Calculations on Tl$_{3}$U$_{3}$NpS$_{8}$ (space group R$\bar{3}$m) with r²SCAN+rVV10 yield an absolute local spin moment on U including SOC of 2.20 μ_B, an absolute local spin moment on Np including SOC of 3.40 μ_B and a total spin moment (SOC included) of 11.51 μB per formula unit.
Calculations on Co$_{3}$Ir (space group Pnma) with r²SCAN yield an absolute local spin moment on Ir including SOC of 0.54 μ_B and a total spin moment (SOC included) of 6.15 μB per formula unit.
With r²SCAN, we obtain for TlFeNpO$_{6}$ (space group P$\bar{3}$1c) an absolute local spin moment on Fe including SOC of 3.82 μ_B and an absolute local spin moment on Np including SOC of 0.94 μ_B.
Calculations on PdSbO$_{4}$ (space group Cmmm) with r²SCAN yield an absolute local spin moment on Pd including SOC of 0.48 μ_B.
With r²SCAN, we obtain for Sr$_{2}$PtRuO$_{6}$ (space group C2/m) an absolute local spin moment on Pt including SOC of 0.26 μ_B, an absolute local spin moment on Ru including SOC of 1.37 μ_B and a total spin moment (SOC included) of 2.08 μB per formula unit.
With r²SCAN+rVV10, we obtain for Rb$_{3}$Sc$_{2}$NpS$_{6}$ (space group C2/m) an absolute local spin moment on Np including SOC of 3.42 μ_B.
Calculations on Gd$_{5}$Au$_{2}$Sb (space group I4/mcm) with r²SCAN yield an absolute local spin moment on Gd including SOC of 7.36 μ_B and a total spin moment (SOC included) of 40.02 μB per formula unit.
Calculations on KNpO$_{3}$ (space group Pnma) with r²SCAN+U yield an absolute local spin moment on Np including SOC of 1.63 μ_B and a total spin moment (SOC included) of 1.88 μB per formula unit.